Simulation summary

[MACE-MPA-0 (machine-learned potential)] Pd3Cu2O8 in Imm2 (remark: doubtful: the cell and its end members may not have kept one structure): energy of mixing ΔE_mix (reference states: Cu5O8 and Pd5O8, both in space group F-43m) = -6.983 meV atom⁻¹
[WC] PdCu4O8 in F-43m (remark: doubtful: it includes the strain energy of another functional's geometry): energy of mixing ΔE_mix (reference states: Cu5O8 and Pd5O8, both in space group F-43m) = 99.92 meV atom⁻¹